First-principles data

According to r2SCAN meta-GGA, Zr6ZnSn2 [P-62m] has an ε″ (interband, 0.5 eV) of 46, an ε″ (interband, 0.75 eV) of 25, an ε″ (interband, 1 eV) of 18, an ε″ (interband, 1.25 eV) of 26, an ε″ (interband, 1.5 eV) of 32 and an ε″ (interband, 2 eV) of 18.
At the r²SCAN+rVV10 shifted to the HSE06 gap level, Mg3Cd2O4(OH)2 [P-3m1] shows a n_∞ of 1.84, a clamped-ion dielectric permittivity ε(∞) of 3.40, a refractive index at 589 nm of 1.88, a long-wavelength birefringence of 0.052, a refractive-index anisotropy at 589 nm of 0.054 and an Abbe no. of 30.